First-principles data

## Mn2Ti3W(PO4)6 (R3)
r2SCAN+U results
electrons per atom (filled shells, Mn 3d): 5.1
band centre from the valence band top (filled shells, Mn 3d): -4.01 eV
electrons per atom (filled shells, Ti 3d): 1.9
band centre from the valence band top (filled shells, Ti 3d): -5.52 eV
electrons per atom (filled shells, W 5d): 3.9
band centre from the valence band top (filled shells, W 5d): -2.99 eV

## Bi4Au2Sr (Cmmm, orthorhombic)
r2SCAN+rVV10 results
elastic constant (C11): 67.1 GPa
elastic constant (C12): 41.6 GPa
elastic constant (C13): 52.6 GPa
elastic constant (C22): 62.3 GPa
elastic constant (C23): 38.6 GPa
elastic constant (C33): 75.5 GPa

## YAs3S6 (P21/m, monoclinic)
r2SCAN+rVV10 results
gap slope with pressure: 33.2 meV/GPa
calculated gap slope with log volume: -0.83 eV
calculated least direct gap slope with log volume: -1.07 eV
hydrostatic bulk modulus: 25.0 GPa

## HfTi2AuN (P4/mmm)
r2SCAN meta-GGA results
states at the Fermi level: 0.45 per eV per atom

## Mg2EuLi2Ge2 (R-3m, rhombohedral)
r2SCAN meta-GGA results
net moment: 1.00 μB/atom

## CuPt3Y4 (Pm, monoclinic)
r2SCAN meta-GGA results
elastic constant (C44): 38.6 GPa
elastic constant (C55): 30.6 GPa
elastic constant (C66): 43.1 GPa
elastic constant (C15): -3.3 GPa
elastic constant (C25): 0.1 GPa
elastic constant (C35): 2.4 GPa

## SnCd2Tl3F9 (P-3m1, trigonal)
r2SCAN meta-GGA results
electrons per atom (filled shells, Tl 6s): 1.9
band centre from the valence band top (filled shells, Tl 6s): -4.18 eV
electrons per atom (filled shells, Tl 6p): 0.4
band centre from the valence band top (filled shells, Tl 6p): -4.40 eV
electrons per atom (filled shells, Cd 4d): 9.9
band centre from the valence band top (filled shells, Cd 4d): -7.26 eV

## Ba2CoTaO6 (I4/mmm)
r2SCAN+U results
electron density of states mass: 9.1 m_e
effective density of conduction states at 300 K: 6.9e+20 per cm³
distance to the next conduction band of its spin: 0.00 eV
hole mass: 1.4 m_e
hole density of states mass: 2.0 m_e
effective density of valence states at 300 K: 7.3e+19 per cm³

## Cd2K2O3 (P21/c, monoclinic)
r2SCAN shifted to the HSE06 gap results
calculated onset above band gap: 0.03 eV
onset of direct absorption at 10 per μm: 2.73 eV
direct absorption at 589 nm: 3.7 per μm
efficiency of an ideal solar cell 0.5 μm thick by direct absorption: 23.1 %

## GaKFr2Cl6 (Fm-3m, cubic)
r2SCAN+rVV10 results
distance to the next valence band: 0.00 eV

## RhRuMgGe (F-43m, cubic)
r2SCAN meta-GGA results
interband ε2 (0.5 eV): 25
interband ε2 (0.75 eV): 11
interband ε2 (1 eV): 6.6
interband ε2 (1.25 eV): 5.9
interband ε2 (1.5 eV): 7.6
interband ε2 (2 eV): 15

## SrBaH2Se (Cmcm, orthorhombic)
r2SCAN meta-GGA results
electron density of states mass: 0.53 m_e
effective density of conduction states at 300 K: 9.8e+18 per cm³
distance to the next conduction band: 0.63 eV
hole mass: 0.73 m_e
hole density of states mass: 1.4 m_e
effective density of valence states at 300 K: 4e+19 per cm³